r2SCAN+rVV10 gives the reaction (O)2SiHCl* + H2O → (O)2SiH(OH)* + HCl (co-reactant's ligand exchange; following O-H* + SiHCl3 → O-SiHCl2* + HCl and then O-H* + O-SiHCl2* → (O)2SiHCl* + HCl; the grafted Si is bonded to two O of the surface) on a-SiO2 at a surface coverage of 4.1 OH/nm² (in-plane supercell area of 1.45 nm²) (remark: one patch of a glass that a learned potential made) a calculated pre-reaction bandgap of the thin slab with surface states included of 6.46 eV and a calculated E_LUMO − E_HOMO of the thin slab after the step (surface states counted, any volatile product removed) of 6.46 eV.